At the r2SCAN meta-GGA level, P impurity at the Σ7 (321)[-111] symmetric tilt grain boundary of face-centered cubic Rh (solute replacing Rh at 1.9 Å from the GB plane, coverage of 1 atom per 0.81 nm²) (remark: this method missed its lab check) shows a dopant or impurity segregation energy, bulk Rh substitutional site as zero (negative if trapped) of -0.53 eV.